First-principles data

DFT (PBE) predicts that the (001) surface of LaB12 in Fm-3m (3.8 Å film) has a work function of 4.90 eV.
optB88-vdW predicts that a neutral missing Pt atom in PtSTe in P3m1 (27-atom supercell) has a density of states within about 0.4 eV of the Fermi level of 0.348 states/eV per atom.
HSE06@PBE predicts that a (010)-oriented surface of ZnNa2GeO4 in C2/m (7.6-Å-thick slab) has an electron affinity of 2.75 eV.
EAM (force field) gives Fe3CoPtNi intermetallic in P3m1 a lowest optical phonon at the zone centre (negative if imaginary) of 125.7 cm⁻¹.
r2SCAN+D3(BJ) predicts that Ga substituting for Zn in ZnSn3O4 in I4mm (1 in 4) has a lattice constant a of 5.340 Å, a lattice constant c of 9.310 Å, a mean distance from the doped site to its 4 nearest neighbours of 2.023 Å and a change in volume per atom of -0.740 %.
vdW-DF predicts that Li4GeO4 in Cmcm has a formation energy of -2.11 eV per atom.
r2SCAN meta-GGA gives a (110)-oriented surface of antifluorite lithium sulfide in Fm-3m (4.0-Å-thick slab) an ionization energy of 5.44 eV.
TPSS gives CaSrC2O6 in Pmc21 an electron effective mass of 2.65 electron masses.
DFT-LDA predicts that NiCoIr10Mg4B4 in P4/m (remark: doubtful: it includes the strain energy of another functional's geometry) has a formation energy of -0.37 eV per atom.
HSE06@PBE gives the (11-20) surface of NaNbO3 in R3c (11.0 Å film) an electron affinity of 3.25 eV.
r2SCAN meta-GGA predicts that neutral Pd on the Si site (next to 2 Ni, 2 Pd and 5 Ru) in Ru4PdNi3Si4 (ruthenium palladium nickel silicide) in Pm (24-atom supercell) has a mean outward shift of the defect site's first shell of neighbours of 0.069 Å and a largest shift of a host atom of 0.278 Å.
PBE+D3(BJ) predicts that a free-standing 2D crystal of monoclinic indium monoselenide in C2/m (thickness 1 layer) has an ionization energy of 5.44 eV.
DFT-LDA gives a (110)-oriented surface of CuGaAl intermetallic in F-43m (8.1-Å-thick slab) (remark: doubtful: it includes the strain energy of another functional's geometry) a surface energy of 1.42 J/m².
HSE06@PBE predicts that the (010) surface of alpha-HGaO2 in Pnma (7.4 Å film) has an electron affinity of 3.67 eV.
DFT (PBEsol) gives BiSbSe2Te in R3m a calculated band gap of 0.27 eV. As measured, BiSbSe2Te (phase not stated) has a band gap of 0.3 eV (single crystal, approximate, bulk gap of topological insulator).
DFT (PBE) predicts that Sn substituting for Si in NaAlSi in Cmme (under -1% of biaxial strain in the (110) plane, 1 in 8) has a lattice constant a of 5.787 Å, a lattice constant b of 5.987 Å, a lattice constant c of 7.275 Å, a mean distance from the doped site to its 4 nearest neighbours of 2.784 Å and a change in volume per atom of 1.539 %.